Calculated properties

orthorhombic BAlAs2 (Pmm2) (+3% biaxial strain parallel to (001)) was studied in r²SCAN, where its wavenumber of the lowest-lying optical phonon at the Brillouin zone centre (negative if imaginary) equals 84.81 cm^-1.
orthorhombic VW2NbC4 (Cmmm) was studied in PET-MAD-S 1.6 (machine-learned potential), where its wavenumber of the lowest-lying optical phonon at the Brillouin zone centre (negative if imaginary) equals -139.3 cm^-1.
cubic NiCu2Al (F-43m) was studied in r²SCAN, where its wavenumber of the lowest-lying optical phonon at the Brillouin zone centre (negative if imaginary) equals 177.6 cm^-1.
tetragonal ordered In0.5Al0.25Ga0.25Se (I-42m) was studied in BEEF-vdW, where its wavenumber of the lowest-lying optical phonon at the Brillouin zone centre (negative if imaginary) equals -26.93 cm^-1.